When orthorhombic Tl2Ag2SnTe4 (Fmm2, No. 42) is calculated with phonons at Γ and the response to a field (r2SCAN), the ε_static as supplied to AMSET is 36.5 and the effective energy of the polar optical phonons is 7 meV.
When orthorhombic Ta3AlC (Cmcm, No. 63) is calculated with r²SCAN, the modulus of rigidity is 109 GPa and the tensile modulus is 281 GPa.